{"formula": "thermal ALD of Rh on Rh(111) from [RhCl(PF3)2]2, then Si2H6", "case": "doses: 10 Pa for 2 s then 100 Pa for 10 s, with 5 s purges", "xc": "a mean-field microkinetic model on RPBE//rev-vdW-DF2 (worse than guessing on published processes)", "remark": "this model missed its lab check; some by-products' volatility is assumed; unlimited, CVD-like growth from an endless supply of gas; growth counts as unlimited only by its amount, and may be saturated", "net growth per cycle (GPC) of Rh at 300 °C [atoms/nm²]": 39}